ωB97M(2)//PBE0-D3(BJ) run on the gas-phase reaction Sc(NMe2)3 → Sc(NMe2)2 + NMe2 (remark: not checked against measurements) finished: bond dissociation enthalpy at 298 K = 360.5 kJ/mol
ωB97M(2)//PBE0-D3(BJ) run on gas-phase reaction GeCl4(NH2Me) → GeCl4 + MeNH2 (remark: not checked against measurements) finished: bond dissociation enthalpy at 298 K = 30.1 kJ/mol
r2SCAN-D4//PBE0-D3(BJ) run on gas-phase reaction Rh(EtCp)(CO)2 → Rh(CO)2 + EtCp (remark: not checked against measurements) finished: bond dissociation enthalpy at 298 K = 358.3 kJ/mol
ωB97M-V//PBE0-D3(BJ) run on gas-phase reaction Cu(hfac)2(NH2Me) → Cu(hfac)2 + MeNH2, hfac: hexafluoroacetylacetonato (remark: this method missed its lab check) finished: bond dissociation enthalpy at 298 K = 77.6 kJ/mol, Gibbs energy of reaction at 298 K and 1 bar = 34 kJ/mol, Gibbs energy of reaction at 500 K and 1 bar = 2 kJ/mol, Gibbs energy of reaction at 700 K and 1 bar = -29 kJ/mol